With RPBE//r²SCAN+rVV10, we obtain for the etch step (*O)SiF3 + HF(g) → *OH + SiF4(g) (HF breaking the last Si-O back bond, with a neighbouring group of the surface as the proton's relay; once the site has reacted with 1 HF) on amorphous SiO$_2$ (4.1 OH/nm²) (initial bond lengths at one Si site: Si–F 1.56, 1.57, 1.57 Å, Si–O 1.59 Å, cell area 1.45 nm²) (remark: not checked against measurements; one patch of a glass that a learned potential made; one site of one small amorphous model; the surface is metastable, as it has a lower form) an energy of adsorption before the reaction step (negative if bound) of -0.39 eV, a reaction energy at infinite separation of both reactants and products of -0.26 eV, a ΔE (separated reactants → separated products, best site) of -0.54 eV and an energy of the adsorbed product state with respect to the separated reactants of -0.17 eV.